HSE06 on r²SCAN geometries run on a-In-Zn-O (cation ratio In:Zn = 1:3), Zn atom (bonded to 4 O; 2.68 Å from the defect) (the higher in coupling of 2 such) at interstitial H (charge +1; as a hydroxyl; nearest metals Zn at 2.5 Å, Zn at 2.5 Å, Zn at 2.5 Å, Zn at 2.6 Å and Zn at 2.7 Å) (remark: such values missed their lab check; a learned potential made the glass) finished: nuclear quadrupole coupling constant C_Q of ⁶⁷Zn = 20.3 MHz
HSE06 on r²SCAN geometries run on amorphous InGaZnO4, Zn atom (bonded to 4 O; 2.84 Å from the defect) at interstitial H (charge -1; as H on metal; nearest metals In at 1.8 Å, Zn at 2.0 Å, In at 2.2 Å, In at 2.7 Å and Zn at 2.8 Å) (remark: such values missed their lab check; a learned potential made the glass; usually not the lowest form at this charge) finished: nuclear quadrupole coupling constant C_Q of ⁶⁷Zn = 26.9 MHz
HSE06 on r²SCAN geometries run on a-Ga-Zn-O (cation ratio Ga:Zn = 1:1), Zn atom (with a share of the trapped electrons; neighbours O at 1.92 and 1.93 Å; nearest metal Zn at 2.44 Å; 4.16 Å from the defect) at interstitial H (charge -1; as a hydroxyl; nearest metals Ga at 2.4 Å, Zn at 2.4 Å, Zn at 2.7 Å, Zn at 3.1 Å and Zn at 3.2 Å) (remark: such values missed their lab check; a learned potential made the glass; metals trap two of the electrons, and in HSE06 such forms are almost never as stable as charge +1; includes a lasting rearrangement of the glass) finished: nuclear quadrupole coupling constant C_Q of ⁶⁷Zn = 40.9 MHz, quadrupolar asymmetry parameter ηQ = 0.10
r2SCAN run on amorphous Ga-Zn oxide (Ga:Zn = 1:5), Zn atom (with a share of the trapped electrons; neighbours O at 2.07, 2.17 and 2.21 Å; H at 1.74 Å; nearest metal Zn at 2.43 Å; 1.69 Å from the defect) at an O vacancy holding one H (charge -1; as H on metal; the missing O was bonded to 4 Zn; nearest metals Zn at 1.7 Å, Zn at 2.1 Å, Zn at 2.2 Å, Zn at 2.7 Å and Ga at 3.1 Å) (remark: such values missed their lab check; a learned potential made the glass; it may ionize in a larger cell; metals trap two of the electrons, and in HSE06 such forms are almost never as stable as charge +1) finished: nuclear quadrupole coupling constant C_Q of ⁶⁷Zn = -13.0 MHz, quadrupolar asymmetry parameter ηQ = 0.70
r2SCAN run on amorphous In-Ga-Zn-O (In:Ga:Zn = 2:1:2), Zn atom (bonded to 4 O; 3.57 Å from the defect) at an O vacancy (charge 0; the missing O was bonded to 2 In and 2 Zn; nearest metals Zn at 1.8 Å, In at 1.9 Å, Zn at 2.2 Å, In at 2.5 Å and In at 2.9 Å) (remark: such values missed their lab check; a learned potential made the glass; it may ionize in a larger cell) finished: nuclear quadrupole coupling constant C_Q of ⁶⁷Zn = 26.0 MHz, quadrupolar asymmetry parameter ηQ = 0.49
LAK on r²SCAN geometries run on amorphous In-Ga-Zn-O (In:Ga:Zn = 1:3:6), Zn atom (bonded to 4 O; 3.75 Å from the defect) at an O vacancy holding one H (charge -1; as H on metal; the missing O was bonded to 1 Ga and 3 Zn; nearest metals Zn at 1.4 Å, Zn at 1.4 Å, Zn at 1.6 Å, Zn at 3.4 Å and Zn at 3.4 Å) (remark: such values missed their lab check; a learned potential made the glass; metals trap two of the electrons, and in HSE06 such forms are almost never as stable as charge +1) finished: nuclear quadrupole coupling constant C_Q of ⁶⁷Zn = 21.9 MHz
LAK on r²SCAN geometries run on amorphous In-Zn oxide (In:Zn = 1:1), Zn atom (bonded to 4 O; 3.50 Å from the defect) at an O vacancy (charge 0; the missing O was bonded to 3 In; nearest metals In at 1.8 Å, In at 1.9 Å, In at 2.7 Å, Zn at 3.0 Å and Zn at 3.3 Å) (remark: such values missed their lab check; a learned potential made the glass) finished: nuclear quadrupole coupling constant C_Q of ⁶⁷Zn = 28.7 MHz
HSE06 on r²SCAN geometries run on amorphous In-Ga-Zn-O (In:Ga:Zn = 1:1:2), Zn atom (bonded to 5 O; 3.27 Å from the defect) at an O vacancy holding one H (charge -1; as H on metal; the missing O was bonded to 2 Ga and 1 Zn; nearest metals In at 1.8 Å, Zn at 2.1 Å, Ga at 2.7 Å, In at 3.0 Å and Ga at 3.1 Å) (remark: such values missed their lab check; a learned potential made the glass; it may ionize in a larger cell; metals trap two of the electrons, and in HSE06 such forms are almost never as stable as charge +1) finished: nuclear quadrupole coupling constant C_Q of ⁶⁷Zn = -23.6 MHz
r²SCAN with semicore states run on amorphous In-Ga-Zn oxide (In:Ga:Zn = 1:3:2), Zn atom (bonded to 4 O at 1.90 to 2.31 Å), defect-free, quenched sample 3 (remark: such values missed their lab check; a learned potential made the glass) finished: nuclear quadrupole coupling constant C_Q of ⁶⁷Zn = 51.8 MHz
r2SCAN run on a-In-Zn-O (cation ratio In:Zn = 1:2), Zn atom (bonded to 4 O; 2.47 Å from the defect) at interstitial H (charge -1; as a hydroxyl; nearest metals Zn at 2.3 Å, Zn at 2.4 Å, Zn at 2.5 Å, In at 2.8 Å and Zn at 3.0 Å) (remark: such values missed their lab check; a learned potential made the glass; metals trap two of the electrons, and in HSE06 such forms are almost never as stable as charge +1) finished: nuclear quadrupole coupling constant C_Q of ⁶⁷Zn = 38.7 MHz, quadrupolar asymmetry parameter ηQ = 0.28
LAK on r²SCAN geometries run on amorphous In-Ga-Zn-O (In:Ga:Zn = 3:1:2), Zn atom (bonded to 4 O; 2.86 Å from the defect) at an O vacancy (charge 0; the missing O was bonded to 1 In, 1 Ga and 2 Zn; nearest metals Ga at 1.7 Å, In at 1.9 Å, Zn at 2.4 Å, Zn at 2.9 Å and Zn at 2.9 Å) (remark: such values missed their lab check; a learned potential made the glass; includes a lasting rearrangement of the glass) finished: nuclear quadrupole coupling constant C_Q of ⁶⁷Zn = -18.6 MHz
HSE06 on r²SCAN geometries run on a-In-Zn-O (cation ratio In:Zn = 1:5), Zn atom (bonded to 4 O; to 5 O without the defect; 3.71 Å from the defect) at an O vacancy holding one H (charge +1; as H on metal; the missing O was bonded to 4 Zn; nearest metals Zn at 1.8 Å, Zn at 1.8 Å, Zn at 2.4 Å, Zn at 2.9 Å and Zn at 3.1 Å) (remark: such values missed their lab check; a learned potential made the glass) finished: nuclear quadrupole coupling constant C_Q of ⁶⁷Zn = 25.6 MHz
LAK on r²SCAN geometries run on a-Ga-Zn-O (cation ratio Ga:Zn = 1:2), Zn atom (bonded to 3 O at 1.81 to 1.92 Å), defect-free quenched configuration #1 (remark: such values missed their lab check; a learned potential made the glass) finished: nuclear quadrupole coupling constant C_Q of ⁶⁷Zn = 55.0 MHz
LAK on r²SCAN geometries run on amorphous In-Ga-Zn-O (In:Ga:Zn = 2:1:1), Zn atom (bonded to 5 O; to 4 O without the defect; 3.11 Å from the defect) at an O vacancy (charge +2; the missing O was bonded to 1 In, 2 Ga and 1 Zn; nearest metals Ga at 2.1 Å, Ga at 2.2 Å, In at 2.7 Å, Ga at 3.0 Å and Zn at 3.1 Å) (remark: such values missed their lab check; a learned potential made the glass; includes a lasting rearrangement of the glass) finished: nuclear quadrupole coupling constant C_Q of ⁶⁷Zn = -37.7 MHz
r2SCAN run on amorphous In-Ga-Zn-O (In:Ga:Zn = 5:1:3), Zn atom (bonded to 5 O; 3.83 Å from the defect) at an O vacancy holding one H (charge +1; as H on metal; the missing O was bonded to 3 In and 1 Ga; nearest metals Ga at 1.8 Å, In at 2.2 Å, In at 2.3 Å, In at 2.3 Å and In at 3.4 Å) (remark: such values missed their lab check; a learned potential made the glass) finished: nuclear quadrupole coupling constant C_Q of ⁶⁷Zn = -8.0 MHz, quadrupolar asymmetry parameter ηQ = 0.70
HSE06 on r²SCAN geometries run on amorphous In-Ga-Zn-O (In:Ga:Zn = 1:1:4), Zn atom (bonded to 4 O; 3.31 Å from the defect) at interstitial H (charge +1; as a hydroxyl; nearest metals Zn at 2.5 Å, Zn at 2.5 Å, Zn at 2.6 Å, Zn at 2.7 Å and Ga at 3.2 Å) (remark: such values missed their lab check; a learned potential made the glass) finished: nuclear quadrupole coupling constant C_Q of ⁶⁷Zn = 24.0 MHz
r2SCAN run on amorphous In-Ga-Zn-O (In:Ga:Zn = 2:1:3), Zn atom (bonded to 4 O; 3.68 Å from the defect) at an O vacancy (charge 0; the missing O was bonded to 2 In and 2 Zn; nearest metals Zn at 1.6 Å, In at 1.7 Å, In at 2.4 Å, Zn at 2.4 Å and Zn at 3.7 Å) (remark: such values missed their lab check; a learned potential made the glass) finished: nuclear quadrupole coupling constant C_Q of ⁶⁷Zn = 19.6 MHz, quadrupolar asymmetry parameter ηQ = 0.16